LaCu<sub>2</sub>PuO<sub>2</sub>Te<sub>2</sub> (P4mm) was studied in r2SCAN shifted to the HSE06 gap, where its refractive index extrapolated to infinite wavelength equals 2.73, its ε<sub>inf</sub> equals 7.46, its refractive index n (λ = 589 nm) equals 2.97, its long-wavelength refractive-index anisotropy equals 0.048, its 589 nm birefringence equals 0.283 and its direct absorption onset at α = 1 μm⁻¹ equals 1.93 eV.
TiNiRuAl (F-43m) was studied in r²SCAN, where its calculated band gap equals 0.00 eV.